At the optB88-vdW//r²SCAN+rVV10 level, the reaction Ru(cymene)(chd) → Ru(cymene)* + chd* (Ru(cymene)(chd) = (1,3-cyclohexadiene)(p-cymene)ruthenium) at a full inhibitor layer of bis(dimethylamino)dimethylsilane (bound by SiMe2(NMe2)2 → SiC4H12N* + C2H6N*; 1.1 per nm²) on clean TiN (100) facet (in-plane cell area 1.78 nm²) (remark: not checked against measurements; an unconfirmed saddle; other bonds change too) shows an energy of the transition state with respect to the separated reactants of 1.21 eV and an activation barrier from the adsorbed state of 2.23 eV.
According to HSE06-D3(BJ)//r²SCAN+rVV10, the reaction O-[C6H11]* + Hf(NMe2)4 → O-Hf(NMe2)3* + [C6H11]NMe2 (Hf(NMe2)4 = tetrakis(dimethylamido)hafnium) at a full inhibitor layer of 3-hexyne (bound by hexyne + H* → C6H11*; 2.7 per nm²), less one molecule per cell, on amorphous MoO3 slab with a surface OH density of 4.1 per nm², modeling the native oxide on molybdenum (in-plane cell area 1.46 nm²) (remark: not checked against measurements; from a constrained structure, not a true saddle; its electronic state is in doubt; one patch of a glass that a learned potential made) has an energy of the transition state with respect to the separated reactants of -0.14 eV and an activation barrier from the adsorbed state of 0.77 eV.
According to HSE06-D3(BJ)//r²SCAN+rVV10, the reaction O-H* + HfCl4 → O-HfCl3* + HCl at a full inhibitor layer of (dimethylamino)trimethylsilane (bound by SiMe3(NMe2) + H* → SiC3H9* + C2H7N; 3.4 per nm²), less one molecule per cell, on Si(100)-(2×1), with one OH and one H on each dimer, and every OH on the same side of the row (1.18 nm² cell) (remark: not checked against measurements; from a constrained structure, not a true saddle) has an energy of the transition state with respect to the separated reactants of -0.07 eV, an activation barrier from the adsorbed state of 1.07 eV and a change in transition-state energy on inhibition, inhibited minus uninhibited, most favourable site on each surface of 0.56 eV.
According to rev-vdW-DF2//r²SCAN+rVV10, the reaction MoCl5 → MoCl4* + Cl* on clean CoSi2(111) terminated by a Si-Co-Si trilayer (in-plane cell area 1.10 nm²) (remark: r2SCAN+rVV10 missed its lab check on barriers) has an energy of the transition state with respect to the separated reactants of -2.37 eV.
According to HSE06-D3(BJ)//r²SCAN+rVV10, the reaction O-[C6H11]* + Ru(EtCp)2 → O-Ru(EtCp)* + [C6H11]EtCp (Ru(EtCp)2 = bis(ethylcyclopentadienyl)ruthenium) at a full inhibitor layer of 3-hexyne (bound by hexyne + H* → C6H11*; 2.7 per nm²), less one molecule per cell, on amorphous WO3 with an OH density of 4.1 nm⁻², as a model of native W oxide (in-plane cell area 1.46 nm²) (remark: not checked against measurements; from a constrained structure, not a true saddle; one patch of a glass that a learned potential made) has an energy of the transition state with respect to the separated reactants of 4.63 eV and an activation barrier from the adsorbed state of 5.65 eV.
According to r²SCAN+rVV10, the reaction [C2H5O]* + Mo(cht)(CO)3 → [C2H5O]Mo(cht)(CO)2* + CO (Mo(cht)(CO)3 = tricarbonyl(cycloheptatriene)molybdenum) at a full inhibitor layer of ethanol (bound by EtOH → C2H5O* + ½ H2; 6.7 per nm²) on bare tungsten(110) (in-plane cell area 1.48 nm²) (remark: not checked against measurements; from a constrained structure, not a true saddle) has an energy of the transition state with respect to the separated reactants of 4.09 eV and an activation barrier from the adsorbed state of 4.72 eV.
According to rev-vdW-DF2//r²SCAN+rVV10, the reaction [C5H7O2]* + MoCl5 → Cl* + [C5H7O2]MoCl4* at a full inhibitor layer of acetylacetone (enol) (bound by Hacac + OH* → C5H7O2* + H2O; 3.3 per nm²) on amorphous HfO2 with 6.7 OH per nm² (1.19 nm² cell) (remark: not checked against measurements; one patch of a glass that a learned potential made) has an energy of the transition state with respect to the separated reactants of 0.72 eV and an energy of the adsorbed products relative to the separated reactants of 0.18 eV.
At the ωB97M-V//r²SCAN+rVV10 level, the reaction [C7H5O2]* + MoO2Cl2 → Cl* + [C7H5O2]MoO2Cl at a full inhibitor layer of benzoic acid (bound by PhCOOH + OH* → C7H5O2* + H2O; 3.4 per nm²), less one molecule per cell, on a-SiO2 with an OH site density of 4.1 sites/nm² (in-plane cell area 1.45 nm²) (remark: not checked against measurements; a higher saddle may lie on the way; from a constrained structure, not a true saddle; one patch of a glass that a learned potential made; the slab has a lower form) shows an energy of the transition state with respect to the separated reactants of 0.32 eV and an activation barrier from the adsorbed state of 1.28 eV.
According to r²SCAN+rVV10, the reaction [C4H11O3P]* + Ru(tmm)(CO)3 → [C4H11O3P]Ru(tmm)(CO)2* + CO (Ru(tmm)(CO)3 = tricarbonyl(trimethylenemethane)ruthenium) at a full inhibitor layer of butylphosphonic acid (bound by BuPO3H2 + OH* → PC4H10O3* + H2O; 3.8 per nm²), less one molecule per cell, on model Ru native oxide: disordered RuO2 overlayer on Ru(0001), 3.8 OH per nm² (in-plane cell area 1.57 nm²) (remark: not checked against measurements; an unconfirmed saddle; its electronic state is in doubt; one patch of a glass that a learned potential made; the reference layer relaxed to a lower form) has an energy of the transition state with respect to the separated reactants of 1.18 eV.
According to r²SCAN+rVV10, the reaction Ru(tmm)(CO)3 → Ru(tmm)(CO)2* + CO (Ru(tmm)(CO)3 = tricarbonyl(trimethylenemethane)ruthenium) at a full inhibitor layer of aniline (bound by aniline + OH* → C6H6N* + H2O; 4.3 per nm²), less one molecule per cell, on amorphous InGaZnO4 with 6.9 OH per nm² (1.16 nm² cell) (remark: not checked against measurements; a higher saddle may lie on the way; one patch of a glass that a learned potential made; the slab has a lower form) has an energy of the transition state with respect to the separated reactants of 2.38 eV, an activation barrier from the adsorbed state of 3.07 eV and a change in transition-state energy on inhibition, inhibited minus uninhibited, most favourable site on each surface of 1.71 eV.
At the rev-vdW-DF2//r²SCAN+rVV10 level, the reaction O-H* + MoCl5 → O-MoCl4* + HCl at a full inhibitor layer of trimethoxy(phenyl)silane (bound by SiPh(OMe)3 + H* → SiC8H11O2* + CH4O; 1.8 per nm²) on a-Al2O3 with an OH site density of 7.2 sites/nm² (in-plane cell area 1.11 nm²) (remark: not checked against measurements; one patch of a glass that a learned potential made; the slab has a lower form) shows an energy of the transition state with respect to the separated reactants of 0.46 eV, an activation barrier from the adsorbed state of 1.25 eV, a change in transition-state energy on inhibition, inhibited minus uninhibited, most favourable site on each surface of 1.47 eV, an energy of the adsorbed products relative to the separated reactants of 0.00 eV and a net reaction energy with reactants and products at infinite separation of -0.05 eV.
At the rev-vdW-DF2//r²SCAN+rVV10 level, the reaction HfCp2Me2 → Hf(C5H5)Me2* + C5H5* (HfCp2Me2 = bis(cyclopentadienyl)dimethylhafnium) at a full inhibitor layer of bis(dimethylamino)dimethylsilane (bound by SiMe2(NMe2)2 → SiC6H17N2* + ½ H2; 1.9 per nm²), less one molecule per cell, on bare ruthenium(0001) (in-plane cell area 1.57 nm²) (remark: not checked against measurements; an unconfirmed saddle) shows an energy of the transition state with respect to the separated reactants of -0.21 eV and an activation barrier from the adsorbed state of 1.03 eV.